compound & symmetry & case & functional & work function [eV] \\
\hline
Au3Ag4Sn2(100) & C2/m & thickness t = 8.9 Å & LDA & 4.75 \\
ScAgZnAl(110) & F-43m & thickness t = 9.1 Å & r2SCAN+SOC & 4.23 \\
TiMo2(110) & I4/mmm & thickness t = 11.0 Å & PBEsol & 4.59 \\
Ni3Fe(0001) & P6_3/mmc & thickness t = 6.0 Å & SCAN+rVV10 & 5.18 \\